First-principles data

[SCAN] MnFePtCo5 (Pmmm), +2% uniaxial strain along [010], other dimensions held: density of states within about 0.2 eV of the Fermi energy = 0.580 states/eV per atom, spin polarization ratio near the Fermi energy = -47.85 %, maximum local spin moment = 3.674 μB
[GGA-PBEsol] Co₂GeSi (P4/mmm): density of states within about 0.2 eV of the Fermi energy = 0.572 states/eV per atom, mean carrier speed at the Fermi energy = 3.687 10⁵ m/s, spin polarization ratio near the Fermi energy = -6.67 %, maximum local spin moment = 0.418 μB, direction-averaged Drude plasma frequency = 5.060 eV, bare in-plane plasma frequency ω_p,ab = 5.070 eV
[GGA-PBE] Gd₂SeS (R3̄m) (remark: doubtful): density of states within about 0.2 eV of the Fermi energy = 0.699 states/eV per atom
[LDA+SOC] WTaSTe3 (P3m1), at 6 GPa: density of states within about 0.2 eV of the Fermi energy = 0.665 states/eV per atom
[r2SCAN+rVV10] NbSTe (R3m), constrained to the ReSTe lattice: density of states within about 0.2 eV of the Fermi energy = 1.604 states/eV per atom, mean carrier speed at the Fermi energy = 1.455 10⁵ m/s
[r²SCAN] TiTaO₄ (P4̄m2): density of states within about 0.2 eV of the Fermi energy = 0.349 states/eV per atom, spin polarization ratio near the Fermi energy = 79.17 %, maximum local spin moment = 0.618 μB
[WC] CoCu (P6̄m2), under biaxial strain of +0.8% in the (101̄0) plane: density of states within about 0.2 eV of the Fermi energy = 1.017 states/eV per atom, mean carrier speed at the Fermi energy = 3.207 10⁵ m/s, spin polarization ratio near the Fermi energy = -65.72 %, maximum local spin moment = 1.647 μB
[GGA-PBEsol] WB₄ (Immm), (001) plane strained biaxially by +1.5%, remaining dimensions unchanged: density of states within about 0.2 eV of the Fermi energy = 0.085 states/eV per atom, elastic strain energy = 8.027 meV per atom, average in-plane stress (tensile positive) = 9.796 GPa